Calculated properties

According to HSE06 on r2SCAN+rVV10 geometries, the 180° domain wall on (010) in polar orthorhombic (Pca21) Hf<sub>0.5</sub>Zr<sub>0.5</sub>O<sub>2</sub> (with the tetragonal pattern reversed and the polar layers in register, which is locally Pbca, cations ordered in planes that alternate along a) (remark: not checked against measurements) has a γ<sub>DW</sub> of -12.4 mJ/m².